Simulation summary

r²SCAN run on gallium(III) sulfide (Ga2S3) in I41/amd, #141, (001) slab finished: E_surf = 0.2 J/m2